We ran r2SCAN+U on Li$_5$CoF$_8$ (space group Cmmm, #65) and found that its average Bader volume per Li atom is 2.9 Å³, its average Bader volume per Co atom is 6.8 Å³ and its average Bader volume per F atom is 13.9 Å³.
When Sc$_3$Mg$_3$CuGe$_2$ (space group P$\bar{6}$2m, #189) is calculated with DFT-r2SCAN, the volume is 19 A^3/atom.